the reaction SiCl3N(C(CH3)(NCH(CH3)2))(CH(CH3)2)* → SiCl2N(C(CH3)(NCH(CH3)2))(CH(CH3)2)* + Cl* on Ni/Si-terminated NiSi(111)
functional: optB88-vdW//rev-vdW-DF2
remark: the same calculation in rev-vdW-DF2 missed its lab check; a lower, chelated state may have been missed
forward barrier Ea,fwd, referenced to the adsorbed reactant: 0.60 eV

Nb [Im-3m, #229], freestanding nanowire (growth direction [100], diameter 0.65 nm), 6 atoms per repeat
functional: RPBE on rescaled r²SCAN geometries
remark: functionals differ widely on its moments; its moments gain little, and may vanish with more k-points
N(EF): 0.839 states/(eV atom)

gas-phase dissociation ZrF(NMe2)2 → Zr(NMe2)2 + F
functional: PBE0-D3(BJ)//ωB97X-D3(BJ)
remark: not checked against measurements; a ground state's spin is unsure
energy required to break the bond at T = 0 K: 6.83 eV

Si(100)-(2×1) passivated with one Cl per dimer atom (two per dimer), etch step (*Si)GeCl3 + *Si-Cl → *Si-*Si + GeCl4(g), where the two that stay were already bonded before the step (GeCl4 leaving, with a neighbour's Cl; once the site has reacted with 2 Cl2; Ge in place of the reacting Si atom), 1.18 nm² cell
functional: HSE06-D3(BJ)//r²SCAN+rVV10 with a ωB97M-V cluster correction
remark: not checked against measurements; includes the strain of a crowded layer
reaction energy to the adsorbed products, before desorption: -0.23 eV